First-principles data

HSE06 predicts that the (Y_Al–O_i) defect complex in alpha-Al2O3 (charge +1, spin 1/2, about C1 symmetry, nucleus: O with 1 O at 1.32 Å, 2 Al at 1.90 to 2.09 Å and 1 Y at 2.44 Å, 1.32 Å from the atom with the most spin) has an isotropic hyperfine interaction with the oxygen-17 nucleus of -24.8 MHz, an electron–nuclear dipolar coupling constant T for ¹⁷O (A∥ = A_iso + 2T) of -54.4 MHz, a CQ(¹⁷O) of -14.7 MHz, an EFG asymmetry (Vxx − Vyy)/Vzz of 0.68, a net unpaired spin inside the atomic Voronoi polyhedron of 0.281 electrons and a s-projected spin magnetization within the atom's PAW sphere of 0.005 electrons.
r2SCAN on HSE06 geometries predicts that the (Mg_Hf–Y_Hf) defect complex in HfZrO4 (hafnium zirconium oxide) in Pc, #7 (polar orthorhombic phase, Hf and Zr in alternate (001) planes, charge 0, spin 1/2, about C1 symmetry, nucleus: O with 2 Hf at 2.09 to 2.13 Å, 1 O at 2.17 Å and 1 Zr at 2.21 Å, 2.17 Å from the atom with the most spin) (remark: a lower, rearranged state exists; in a test radical the isotropic part was over 25% off the all-electron value) has an isotropic hyperfine interaction with the oxygen-17 nucleus of -75.0 MHz and an electron–nuclear dipolar coupling constant T for ¹⁷O (A∥ = A_iso + 2T) of -59.2 MHz.